Calculated properties

crystal	system	theory	remark	result
amorphous gallium zinc oxide with an atomic Ga:Zn ratio of 2:1	O atom (bonded to 3 Ga and 1 Zn; to 3 Ga without the defect; 2.14 Å from the defect) at an O vacancy (charge +2; the missing O was bonded to 2 Ga and 1 Zn; nearest metals Ga at 1.9 Å, Ga at 2.2 Å, Zn at 2.5 Å, Ga at 3.4 Å and Ga at 3.5 Å)	DFT-r2SCAN	such values missed their lab check; a learned potential made the glass	quadrupole coupling C_Q of ¹⁷O 2.40 MHz; field-gradient asymmetry η 0.68
amorphous indium zinc oxide with an atomic In:Zn ratio of 2:1	O atom (bonded to 2 In and 2 Zn; 2.80 Å from the defect) at an O vacancy (charge 0; the missing O was bonded to 3 In and 1 Zn; nearest metals In at 1.6 Å, In at 2.1 Å, In at 2.4 Å, Zn at 2.7 Å and In at 3.7 Å)	HSE06 on r²SCAN geometries	such values missed their lab check; a learned potential made the glass; it may ionize in a larger cell	quadrupole coupling C_Q of ¹⁷O 2.55 MHz